When Al1 Ge1 Ho1 [Cmcm] is calculated with r²SCAN, the interband ε2 averaged over 800–2500 nm is 24.

We ran r²SCAN on PtCu3Au2 [Cmmm] and found that its interband ε2 averaged over 800–2500 nm is 26.

When Ge4 Ni4 Zr3 [Immm] is calculated with r²SCAN, the interband ε2 averaged over 800–2500 nm is 32.

When Hf1 Pd3 Sb4 Sr2 [P4̄m2] is calculated with r²SCAN, the interband ε2 averaged over 800–2500 nm is 11.

When Al1 Co2 Mo1 [P4/mmm] is calculated with r²SCAN, the interband ε2 averaged over 800–2500 nm is 34.

When Ag5 Au2 In1 [Pbam] is calculated with r²SCAN, the interband ε2 averaged over 800–2500 nm is 29.

When Bi1 Pd8 Sn2 [Immm] is calculated with r²SCAN, the interband ε2 averaged over 800–2500 nm is 46.

When As2 Hf1 Rh7 [I4/mmm] is calculated with r²SCAN, the interband ε2 averaged over 800–2500 nm is 42.